At the HSE06 + SOC level, mobile holes (h⁺) in orthorhombic PbZrO<sub>3</sub> shows a Seebeck coefficient α for a doping density of 1e+18/cm³ at 300 K of 540 μV K⁻¹, a Seebeck coefficient α for a doping density of 1e+19/cm³ at 300 K of 346 μV K⁻¹, a Seebeck coefficient α for a doping density of 1e+20/cm³ at 300 K of 170 μV K⁻¹ and a Seebeck coefficient α for a doping density of 1e+21/cm³ at 300 K of 43 μV K⁻¹.
According to HSE06 + SOC, n-type carriers in rhombohedral CuIn<sub>4</sub>SbS<sub>8</sub> (R3m) has a Seebeck coefficient α for a doping density of 1e+18/cm³ at 300 K of -282 μV K⁻¹, a Seebeck coefficient α for a doping density of 1e+19/cm³ at 300 K of -113 μV K⁻¹ and a Seebeck coefficient α for a doping density of 1e+20/cm³ at 300 K of -29 μV K⁻¹.
At the HSE06 + SOC level, n-type carriers in monoclinic SrCuScSe<sub>3</sub> (P2<sub>1</sub>/m) shows a Seebeck coefficient α for a doping density of 1e+18/cm³ at 300 K of -499 μV K⁻¹, a Seebeck coefficient α for a doping density of 1e+19/cm³ at 300 K of -300 μV K⁻¹, a Seebeck coefficient α for a doping density of 1e+20/cm³ at 300 K of -108 μV K⁻¹ and a Seebeck coefficient α for a doping density of 1e+21/cm³ at 300 K of -14 μV K⁻¹.
According to HSE06 + SOC, electrons in Ba2OI2 (Ibam) has a Seebeck coefficient α for a doping density of 1e+18/cm³ at 300 K of -413 μV K⁻¹, a Seebeck coefficient α for a doping density of 1e+19/cm³ at 300 K of -221 μV K⁻¹ and a Seebeck coefficient α for a doping density of 1e+20/cm³ at 300 K of -72 μV K⁻¹.